| compound | system | functional | result |
|---|---|---|---|
| monoclinic HfO₂ | H-Ba pair (Hᵢ–Ba_Hf), charge -1, C1 symmetry, atom: the defect's H, with 1 O, 1 Hf and 1 Ba as neighbours | r²SCAN | H...O separation to the closest acceptor toward which the O-H bond is directed 1.9 angstrom; R(O···O) to the nearest acceptor faced by the O–H group 2.56 angstrom; angle at H between the donor O and the nearest acceptor (O) that the O-H group faces 123 deg |
| second transition state (TS2) on the pathway in which HF₂⁻ attacks GaF₂(H₂O)-OGa(OH)₂(H₂O) (a cluster representing Ga₂O₃) in water and breaks its Ga–O bond | 3 further explicit waters, etchant at 1 mol/L, a path on which the metal first binds the new group; at this point: Ga-F forms | ωB97M-V/SMD//B3LYP-D4 | Ga-O Wiberg bond order (bond to the leaving group) 0.46; intrinsic atomic orbital partial charge on the central gallium atom 1.42 e; IAO charge on the leaving O -0.82 e; WBI of the forming Ga–F bond 0.04 |